Simulation summary

## Al substituting for Rh at the Σ3 (112)[1-10] symmetric tilt grain boundary in CsCl-type RhAl, substituting on the most compressed Rh site, one antisite atom per 0.87 nm²
r2SCAN results
remark: not checked against measurements
bulk-to-segregation-site energy difference for the solute, substitutional in bulk RhAl as reference (negative = exothermic segregation): -0.21 eV